First-principles data

Q³ α-cristobalite SiO<sub>2</sub>(101) surface (4.9 SiOH nm⁻²), band of the Si-O stretch of OH bonded to Si (mixed with the bend of OH bonded to Si; motion of the slab's own bonds; the lower in wavenumber of 2 such; one mode per cell) at the reacting site after the step O-HfCl3* + iPrOH → O-HfCl2(OiPr)* + HCl (earlier: HfCl4 binds at O-H and loses Cl as HCl), supercell cross-section 1.6 nm²
functional: r2SCAN+rVV10
remark: not checked against measurements; the product may have lower forms
infrared band strength per cell for out-of-plane polarisation: 73 km/mol